First-principles data

[PBEsol] ScTaAu8 in P4/m: density of states within about 0.4 eV of the Fermi level = 0.373 states/eV per atom, shear modulus (Hill average) = 48.13 GPa, Young's modulus (Hill average) = 132.3 GPa, highest zone-centre vibration of the computed cell = 228.5 cm⁻¹, energy of mixing from TaAu4 and ScAu4 in the I4/m structure = -26.35 meV/atom, Poisson's ratio (Hill average) = 0.374
[MACE-MPA-0 (machine-learned potential)] Ga4AlP4As in I-4m2, neutral Al_As defect, 50-atom cell, from the pure elements: defect formation energy = 1.67 eV
[HSE06] (100)-oriented Sr6InAl surface in I4/mmm, 14.3 Å film: work function = 2.76 eV
[HSE06] glaserite-type K3NaMo2O8 in P-3m1, neutral F_i defect, 42-atom cell: largest shift of a host atom = 2.192 Å